Computed values

crystal, case, functional, remark, energy relative to the wurtzite phase [meV per formula unit]
"calcium and tin co-doped zinc blende AlN, 12.5 at.% Ca and 12.5 at.% Sn on the cation sublattice", "stress-free, Al36Ca6Sn6N48 SQS supercell, one configuration", LDA, not checked against measurements, 35.8
layered hexagonal (held flat) ZnS with Cd on 25% of the cation sites, "stress-free, one quasi-random Zn36Cd12S48 cell", r2SCAN+rVV10, not checked against measurements, 303.6